Compound	Symmetry	System	Functional	Remark	Result
V + As system (two neutral atoms in free space)	-	state: lowest found, energy reference: free atoms	scalar-relativistic LDA	not checked against measurements	interaction energy (1.2 Å apart) 39.24 eV; interaction energy (1.3 Å apart) 23.72 eV; interaction energy (1.4 Å apart) 13.91 eV; interaction energy (1.5 Å apart) 7.517 eV; interaction energy (1.6 Å apart) 2.885 eV; interaction energy (1.8 Å apart) -1.957 eV
bare Ru(0001)	-	reaction HfCp(NMe2)3 → C11H22HfN3* + H* (by C-H scission; HfCp(NMe2)3 = (cyclopentadienyl)tris(dimethylamido)hafnium) at a full inhibitor layer of butanal (bound by butanal → C4H7O* + ½ H2; 3.8 per nm²), less one molecule per cell,, 1.57 nm² cell, gas at 10 Pa	transition-state theory on rev-vdW-DF2//r²SCAN+rVV10	not checked against measurements; with estimated vibrations	Arrhenius activation energy of the reaction from the adsorbed state (250 °C) 0.27 eV; log10 of the rate constant of the reaction from the adsorbed state in s⁻¹ (250 °C) 5.7; log10 of the reverse rate constant in s⁻¹ (250 °C) 8.6; log10 of the reaction probability per collision (250 °C) -7.3
a-InGaZnO4 (cooling rate 3 K/ps)	-	O atom (bonded to 2 Ga and 1 Zn; 3.19 Å from the defect) at an O vacancy (charge 0; the missing O was bonded to 1 In, 1 Ga and 2 Zn; nearest metals Ga at 1.6 Å, Zn at 1.9 Å, Zn at 2.5 Å, In at 2.5 Å and Ga at 3.5 Å)	HSE06 on r²SCAN geometries	such values missed their lab check; a learned potential made the glass	quadrupole coupling C_Q of ¹⁷O 4.27 MHz
α-quartz SiO2	P3221	C(Si)–B(Si) center, charge 0, C1 symmetry, local vibrational mode: the 5th highest of 6, in a phonon gap	r2SCAN meta-GGA	its lab check passed, but had no case like this	isotope shift of the harmonic wavenumber (¹⁰B in place of ¹¹B at the defect's B) 7.1 cm-1